We ran r²SCAN on a Pb-on-Si substitution (site 1 of 2) in trigonal Ti$_{2}$SiMoC$_{4}$ (P3m1, No. 156) (1 in 6) and found that its substitution energy is 2.16 eV.
We ran HSE on the (100) tetragonal SnGe$_{4}$Si surface (I-4m2, No. 119) (8.2 Å film, hydrogen-capped) and found that its calculated band gap is 1.51 eV.
We ran LDA on the (100) rutile germanium(IV) oxide surface (8.9 Å film) and found that its E$_{vac}$ − E$_{VBM}$ is 8.65 eV.
We ran BEEF-vdW on the (11-20) surface of Y4SeS2 (R-3m) (5.8 Å film) and found that its N(E) within ~0.2 eV of E$_{F}$ is 0.882 states/eV per atom.
We ran HSE on Ta3Ti2VC6 (P-1) and found that its N(E) within ~0.4 eV of E$_{F}$ is 0.274 states/eV per atom.
When a (100) film of YNi2Sb2 (about 9 Å thick (on the ordered crystal's own axes), with Cu for the outermost Ni) is calculated with r²SCAN, the N(E) within ~0.2 eV of E$_{F}$ is 0.513 states/eV per atom.
When a Sn-on-vanadium substitution in orthorhombic Cs$_{2}$AgVS$_{4}$ (Fddd, No. 70) (1 in 4) is calculated with DSH (remark: doubtful: a hybrid seldom loses a moment, so this one has probably kept a false state from its start), the calculated maximum gap around the Fermi energy is 2.807 eV, the calculated energy of the lowest unoccupied state relative to the highest occupied state is 0.000 eV, the total spin moment per cell is 0.000 μ_B and the maximum spin magnetic moment on a single atom is 0.123 μ_B.
We ran GW (G0W0@HSE06) on trigonal GaBP$_{2}$ (P3m1, No. 156) and found that its calculated maximum gap around the Fermi energy is 1.143 eV and its calculated energy of the lowest unoccupied state relative to the highest occupied state is 1.143 eV.
When a neutral B interstitial defect in tetragonal Ca$_{2}$Cu$_{3}$ZnGe$_{4}$ (P-4m2, No. 115) (30-atom cell) is calculated with r²SCAN, the N(E) within ~0.4 eV of E$_{F}$ is 0.312 states/eV per atom.
When a neutral Ge vacancy in hexagonal Ta$_{2}$Mn$_{3}$Ge (P6$_{3}$/mmc, No. 194) (36-atom cell) is calculated with HSE, the N(E) within ~0.4 eV of E$_{F}$ is 0.498 states/eV per atom, the spin polarization ratio near the Fermi energy is 0.83 %, the total spin moment per cell is 39.7 μ_B and the maximum spin magnetic moment on a single atom is 3.458 μ_B.
When a Ga-on-B substitution (9-fold site) in monoclinic Ba$_{2}$Pd$_{5}$B$_{4}$ (C2/m, No. 12) (1 in 12) is calculated with r2SCAN+SOC (remark: doubtful: it includes the strain energy of another functional's geometry), the substitution energy is 0.80 eV.
We ran r2SCAN+SOC on a Hf-on-Nb substitution (site 1 of 2) in monoclinic NbRh (P2/m, No. 10) (1 in 12) (remark: doubtful: the cells may differ in a second way, such as a distortion that only some of them made, so their differences needn't come from the stated change) and found that its N(E) within ~0.4 eV of E$_{F}$ is 0.784 states/eV per atom.
We ran GGA-PBEsol on the (10-10) hexagonal Ti$_{2}$NSb surface (P6$_{3}$/mmc, No. 194) (13.9 Å film) and found that its work function is 3.58 eV.
When Zr2PdZn2 (P4/mbm) is calculated with MACE-MPA-0 (machine-learned potential) (remark: doubtful: it relaxed to a cell whose proportions differ from the given one's by over 8%; without LO-TO splitting), the top zone-centre optical mode is 220 cm-1.
When tetragonal Rb$_{5}$AuO$_{2}$Te (P4/mmm, No. 123) is calculated with GGA-PBEsol, the calculated band gap is 1.29 eV.
We ran BEEF-vdW on orthorhombic TiCo$_{3}$Al$_{2}$ (Cmmm, No. 65) and found that its N(E) within ~0.4 eV of E$_{F}$ is 0.515 states/eV per atom, its spin polarization ratio near the Fermi energy is 34.74 % and its maximum spin magnetic moment on a single atom is 0.474 μ_B.